Computed values

r²SCAN run on amorphous 1:2:1 indium-gallium-zinc oxide, O atom (bonded to 3 Ga; 3.51 Å from the defect) at interstitial H (charge -1; as a hydroxyl; nearest metals Ga at 2.4 Å, In at 2.5 Å, Ga at 3.0 Å, In at 3.3 Å and Ga at 3.3 Å) (remark: such values missed their lab check; a learned potential made the glass; metals trap two of the electrons, and in HSE06 such forms are almost never as stable as charge +1; includes a lasting rearrangement of the glass) finished: nuclear quadrupole coupling constant C_Q of ¹⁷O = 5.35 MHz, electric field gradient asymmetry parameter = 0.83
HSE06 on r²SCAN geometries run on InGaZnO4 (amorphous, quench rate = 270 K/ps), O atom (bonded to 2 In and 2 Ga at 1.85 to 2.49 Å), defect-free, quenched sample 5 (remark: such values missed their lab check; a learned potential made the glass) finished: nuclear quadrupole coupling constant C_Q of ¹⁷O = 3.44 MHz
LAK on r²SCAN geometries run on amorphous 4:2:3 indium-gallium-zinc oxide, O atom (bonded to 2 In and 2 Zn; 3.59 Å from the defect) at an O vacancy (charge +2; the missing O was bonded to 1 Ga and 2 Zn; nearest metals Zn at 2.0 Å, Ga at 2.1 Å, Zn at 2.3 Å, In at 3.5 Å and Ga at 3.6 Å) (remark: such values missed their lab check; a learned potential made the glass) finished: nuclear quadrupole coupling constant C_Q of ¹⁷O = 2.91 MHz
r²SCAN run on amorphous Ga2O3, O atom (bonded to 4 Ga; 3.46 Å from the defect) at interstitial H (charge -1; as H on metal; nearest metals Ga at 1.6 Å, Ga at 2.5 Å, Ga at 2.6 Å, Ga at 2.8 Å and Ga at 3.7 Å) (remark: such values missed their lab check; a learned potential made the glass; usually not the lowest form at this charge; includes a lasting rearrangement of the glass) finished: nuclear quadrupole coupling constant C_Q of ¹⁷O = 2.77 MHz, electric field gradient asymmetry parameter = 0.68
LAK on r²SCAN geometries run on amorphous 3:1:2 indium-gallium-zinc oxide, O atom (bonded to 3 In and 1 Zn; 2.84 Å from the defect) at an O vacancy (charge +2; the missing O was bonded to 1 In and 2 Zn; nearest metals Zn at 2.2 Å, In at 2.6 Å, Zn at 2.9 Å, Zn at 3.2 Å and In at 3.2 Å) (remark: such values missed their lab check; a learned potential made the glass) finished: nuclear quadrupole coupling constant C_Q of ¹⁷O = 3.19 MHz
LAK on r²SCAN geometries run on amorphous In-Ga-Zn oxide (In:Ga:Zn = 5:1:3), O atom (bonded to 2 In and 2 Zn; to 3 In and 2 Zn without the defect; 2.88 Å from the defect) at an O vacancy holding one H (charge -1; as H on metal; the missing O was bonded to 3 In and 1 Zn; nearest metals In at 1.9 Å, Zn at 2.3 Å, In at 2.3 Å, In at 2.5 Å and In at 3.7 Å) (remark: such values missed their lab check; a learned potential made the glass; it may ionize in a larger cell; metals trap two of the electrons, and in HSE06 such forms are almost never as stable as charge +1) finished: nuclear quadrupole coupling constant C_Q of ¹⁷O = 4.64 MHz
LAK on r²SCAN geometries run on amorphous 3:1:1 indium-gallium-zinc oxide, O atom (of a hydroxyl; neighbours In at 2.13 Å (which has 6 O), In at 2.18 Å (6 O), In at 2.25 Å (6 O); H at 0.975 Å; 0.98 Å from the defect) at interstitial H (charge +1; as a hydroxyl; nearest metals In at 2.4 Å, In at 2.5 Å, In at 2.6 Å, Ga at 3.1 Å and In at 3.1 Å) (remark: such values missed their lab check; a learned potential made the glass) finished: nuclear quadrupole coupling constant C_Q of ¹⁷O = -6.04 MHz, electric field gradient asymmetry parameter = 0.11
r²SCAN run on amorphous ternary oxide containing indium and gallium in a mole ratio of 1 to 2, O atom (bonded to 1 In and 2 Ga; 3.76 Å from the defect) at an O vacancy (charge 0; the missing O was bonded to 1 In and 2 Ga; nearest metals Ga at 1.6 Å, Ga at 1.8 Å, In at 2.2 Å, Ga at 3.2 Å and Ga at 3.5 Å) (remark: such values missed their lab check; a learned potential made the glass) finished: nuclear quadrupole coupling constant C_Q of ¹⁷O = -4.86 MHz, electric field gradient asymmetry parameter = 0.42